Calculations on a neutral Cu-on-Ir antisite (next to 12 Ir) in Ir3Cu (space group P4/mmm) (32-atom cell) with r2SCAN meta-GGA yield a DOS within ~0.4 eV of EF of 0.842 states/eV per atom.
With HSE06 hybrid DFT, we obtain for the Pb_Ag defect (site 1 of 3) in Ag₅Pd₂ (space group C2/m, #12) (1 in 20) a DOS within ~0.4 eV of EF of 0.240 states/eV per atom.
With HSE06 hybrid DFT, we obtain for Sn4Sb3Te (space group Cmmm) a DOS within ~0.4 eV of EF of 0.415 states/eV per atom.
With vdW-DF3-opt1, we obtain for HfIn₂Pd₄Zr (space group P6̄m2, #187) a DOS within ~0.4 eV of EF of 0.612 states/eV per atom.
With HSE06 hybrid DFT, we obtain for CrOs₅V₆ (space group Immm, #71) a DOS within ~0.4 eV of EF of 0.789 states/eV per atom.
With GGA-PBEsol, we obtain for In substituting for Pd (site 1 of 3) in Ca2Pd4AgSb3 (space group P-4m2) (12.5% In) a DOS within ~0.4 eV of EF of 0.426 states/eV per atom.
With AM05, we obtain for GaInSe₂ (space group P4/mmm, #123) a DOS within ~0.4 eV of EF of 0.379 states/eV per atom.
With GGA-PBEsol, we obtain for CoRu₅Sc₆ (space group Immm, #71) a DOS within ~0.4 eV of EF of 0.906 states/eV per atom, a G_VRH of 59.55 GPa, an E_VRH of 158.0 GPa, a polycrystalline Poisson's ratio ν (Hill average) of 0.327, a polycrystalline longitudinal elastic wave velocity vl of 5.602 km/s and a vt (polycrystal) of 2.843 km/s.
Calculations on the Pb_Al defect in AlCN₂Ti₄ (space group P6₃/mmc, #194) (25% Pb) with DFT-LDA yield a DOS within ~0.4 eV of EF of 0.430 states/eV per atom.
With HSE06 hybrid DFT, we obtain for the Zn_Ni defect in MoNiRu₂ (space group P4/mmm, #123) (1 in 8) a DOS within ~0.4 eV of EF of 0.532 states/eV per atom.
Calculations on the neutral V_Ag defect in AgAu₂Pd₆ (space group C2/m, #12) (36-atom cell) with HSEsol yield a DOS within ~0.4 eV of EF of 0.746 states/eV per atom.
With rev-vdW-DF2, we obtain for the Fe_Mn defect in AsCrMn (space group P4/nmm, #129) (1 in 8) a DOS within ~0.4 eV of EF of 0.975 states/eV per atom, a net spin magnetic moment per cell of 0.034 μ_B and a maximum local spin moment of 2.604 μ_B.
Calculations on the Hf_La defect in AlLaPd₄ (space group Cmmm, #65) (1 in 6) with r2SCAN+SOC yield a DOS within ~0.4 eV of EF of 0.385 states/eV per atom.
Calculations on the Pd_Ir defect in CuIr₂Ta (space group I4/mmm, #139) (1 in 16) with r2SCAN+D3(BJ)-ATM yield a DOS within ~0.4 eV of EF of 0.485 states/eV per atom.
Calculations on the neutral Ti_Pd defect in GePdTi (space group P6̄m2, #187) (36-atom cell) with r2SCAN meta-GGA yield a DOS within ~0.4 eV of EF of 0.620 states/eV per atom.
Calculations on NiSi₃Y₂ (space group P6/mmm, #191) with r2SCAN meta-GGA yield a DOS within ~0.4 eV of EF of 0.355 states/eV per atom.